Formula	Symmetry	Case	Functional	Lattice constant a [Å]	Density [g/cm³]	Mean distance to the nearest neighbour [Å]	Shortest distance from Ir to its first shell of neighbours [Å]	Longest distance from Ir to its first shell of neighbours [Å]	Change in volume [%]
ordered Zr$_{0.5}$Ti$_{0.5}$Ir$_2$	F$\bar{4}$3m	under 15 GPa pressure	GGA-PBEsol	7.161	16.43	2.674	2.527	2.537	-4.782